formula & system & method & remark & isotropic ¹¹⁵In hyperfine coupling a [MHz] & axial ¹¹⁵In hyperfine coupling b (A∥ = a + 2b) [MHz] \\
\hline
bixbyite In2O3 & silicon–magnesium defect pair (Si(In)–Mg(In)), charge +1, spin 1/2, on the In site with 6 O at a mean 2.18 Å and the In site with 6 O at a mean 2.19 Å, about C1 symmetry, nucleus: In with 6 O at 2.13 to 2.23 Å, 4.76 Å from the atom with the most spin & PBEsol on HSE06 geometries & a lower, rearranged state exists; the isotropic part lacks core polarization & -29.3 & 2.38 \\